| crystal | symmetry | functional | remark | result |
|---|---|---|---|---|
| Ir4CuNi3 | Pmm2 | MACE-MPA-0 (machine-learned potential) | - | volume per atom 13.0 A^3/atom |
| Co2Rh3Al4 | Pmmm | PET-OMat-S (machine-learned potential) | without LO-TO splitting | highest Γ-point phonon frequency 375 cm^-1 |